Calculated properties

Within LDA, ilmenite-type MgGeO3 (R-3) (at 12 GPa) is found to have an electron band mass of 0.38 m_0.